Computed values

When monoclinic CaSrN (P2/m, monoclinic) (m/n superlattice, m = 1, n = 1) is calculated with PBEsol, the density of states within about 0.4 eV of the Fermi level is 0.323 states/eV per atom.
We ran SevenNet-l3i5 (machine-learned potential) on rhombohedral AuLiMg2 (R-3m, rhombohedral) (m/n superlattice, m = 4, n = 4) and found that its volume is 19 Å³ per atom.
We ran PBEsol on PtNiGeSi (Pm) and found that its formation energy is -0.6 eV per atom.
We ran r²SCAN on a sheet of WS2 (2L, parallel orientation, S eclipsing S) and found that its ionization energy is 5.7 eV.
We ran LDA on trigonal ZrSe2 (P-3m1, trigonal) and found that its volume is 24 Å³ per atom.
We ran PBEsol on rhombohedral ordered AlAs0.5P0.5 (R3m, rhombohedral) (m/n superlattice, m = 2, n = 2) and found that its formation energy is -0.5 eV per atom.
When ZrTiSi2 (Pmc21) (4 + 4 superlattice) is calculated with PBEsol (remark: doubtful: the average over energy may be far from the value at the Fermi level itself, and can even change the other way), the density of states within about 0.4 eV of the Fermi level is 0.379 states/eV per atom.
We ran r²SCAN on tetragonal Sc2MgO4 (I4/mmm, tetragonal) and found that its volume is 11 Å³ per atom.
We ran r²SCAN on cubic ScLaO3 and found that its formation energy is -3.7 eV per atom.
When a sheet of Bi2S3 (two monolayers in the same orientation, sulfur above bismuth) is calculated with PBE+D3(BJ), the lattice constant a is 4.003 Å, the mean distance to the nearest neighbour is 2.775 Å, the height between the outermost atoms is 15.97 Å and the spacing of the two layers' centres is 9.352 Å.
We ran LDA on Ta2W2Se7S (Pm) (2 + 2 superlattice) and found that its density of states within about 0.4 eV of the Fermi level is 0.352 states/eV per atom.
We ran PET-MAD-S 1.6 (machine-learned potential) on rock-salt HfC and found that its volume is 12 Å³ per atom.
When a sheet of Bi3N4 (two layers, parallel, N over a deeper N) is calculated with PBE+D3(BJ), the work function is 6.2 eV.
We ran PBE on tetragonal IrNi (P4/mmm, tetragonal) (m/n superlattice, m = 1, n = 1) and found that its resistivity times mean free path, ρλ (along c) is 5.165 10⁻¹⁶ Ω m².
When orthorhombic Sn2NiCoCu4 (Amm2, orthorhombic) (m/n superlattice, m = 1, n = 1) is calculated with LDA, the density of states within about 0.4 eV of the Fermi level is 0.541 states/eV per atom.
We ran PBE on cubic Mo2NbNi (Fm-3m, cubic) and found that its density of states within about 0.4 eV of the Fermi level is 1.393 states/eV per atom.